First-principles data

When a free-standing 2D crystal of CuCdAsBr is calculated with PBEsol, the mean distance to the closest neighbouring atom is 2.491 Å, the vertical height h between the lowest and highest atoms is 4.164 Å, the lattice constant a is 3.905 Å and the mean bond length between the Cd site and its 7 nearest neighbours is 2.859 Å. When W2Mo (space group No. 164) ((0001)-plane biaxial strain: +3%, cell clamped out of plane) is calculated with PBEsol, the mean distance to the closest neighbouring atom is 2.726 Å, the shortest W–neighbor distance in the first coordination shell is 2.726 Å and the maximum first-shell W–neighbour separation r_max is 2.803 Å. We ran PBEsol on In3AlO6 (space group No. 146) ((0001)-plane biaxial strain: -3.6%, cell clamped out of plane) and found that its mean distance to the closest neighbouring atom is 1.941 Å, its shortest O–neighbor distance in the first coordination shell is 1.863 Å and its maximum first-shell O–neighbour separation r_max is 2.242 Å. We ran PBEsol on CaF2-type NiSi2 ((110)-plane biaxial strain: +3%, cell clamped out of plane) and found that its mean distance to the closest neighbouring atom is 2.370 Å, its shortest Ni–neighbor distance in the first coordination shell is 2.370 Å and its maximum first-shell Ni–neighbour separation r_max is 2.391 Å. We ran PBE on a free-standing 2D crystal of Bi2S3 and found that its mean distance to the closest neighbouring atom is 2.797 Å, its vertical height h between the lowest and highest atoms is 6.637 Å, its lattice constant a is 4.052 Å and its average distance from the S site to the atoms in its nearest-neighbour shell is 2.874 Å. When B-Nb2O5 (space group No. 15) (uniaxial strain ∥ [010]: +1.6%, transverse dimensions constant) is calculated with PBEsol, the mean distance to the closest neighbouring atom is 1.862 Å, the shortest O–neighbor distance in the first coordination shell is 1.802 Å and the maximum first-shell O–neighbour separation r_max is 2.206 Å. When Sr4Te3Se (space group No. 221) (fixed Ca4Te3Se cell) is calculated with PBEsol, the mean distance to the closest neighbouring atom is 3.103 Å and the mean bond length between the Sr site and its 6 nearest neighbours is 3.103 Å. When Sr2ZrTiO6 (space group No. 124) ((001)-plane biaxial strain: +3%, cell clamped out of plane) is calculated with PBEsol, the mean distance to the closest neighbouring atom is 2.147 Å, the shortest Sr–neighbor distance in the first coordination shell is 2.681 Å and the maximum first-shell Sr–neighbour separation r_max is 3.103 Å.